Computed values

1. Pt₃In₇ [Im-3m, no. 229]: DFT (PBEsol) mean density of states in a window of roughly ±0.4 eV centred on EF 0.269 states/eV per atom
2. half-Heusler MnPtSb, neutral Sb on the Pt site, 24-atom supercell: RPBE mean density of states in a window of roughly ±0.4 eV centred on EF 0.327 states/eV per atom, spin polarisation in the vicinity of the Fermi level 13.86 %, net magnetic moment of the simulation cell (spin only) 34.71 Bohr magnetons, maximum atom-resolved spin moment 4.026 Bohr magnetons